DFT results

- ordered Hf0.5Zr0.5N(11-20) surface in P-6m2, 9.4 Å slab: PBE near-Fermi-level density of states (DOS, window half-width ≈ 0.2 eV) 0.510 states/eV per atom
- YCo2Ge2(100) surface in I4/mmm, 3.9 Å slab: r2SCAN+rVV10 near-Fermi-level density of states (DOS, window half-width ≈ 0.2 eV) 0.854 states/eV per atom
- Cu (copper), (0001) film, ~10 Å thick: LDA near-Fermi-level density of states (DOS, window half-width ≈ 0.2 eV) 0.355 states/eV per atom
- Rh3Si2, (0001) film, about 10 Å thick, with Co for the outermost Rh: PBEsol near-Fermi-level density of states (DOS, window half-width ≈ 0.2 eV) 0.769 states/eV per atom, spin polarisation of the electronic states near the Fermi level -44.28 %, maximum local spin moment 0.601 μ_B